First-principles data

gaseous BHCl2⁺, doublet, cation of: dichloroborane by ωB97X-D3(BJ) -> vibrational zero-point energy 0.274 eV
gaseous In(OAc)2, name: bis(acetato)indium by ωB97X-D3(BJ) -> vibrational zero-point energy 2.795 eV
gaseous TiEtCl3⁻, doublet, anion of: trichloro(ethyl)titanium by ωB97X-D3(BJ) -> vibrational zero-point energy 1.820 eV
gaseous SiMe2(SMe)⁻, singlet, anion of: (methanethiolato)dimethylsilicon by ωB97X-D3(BJ) -> vibrational zero-point energy 3.040 eV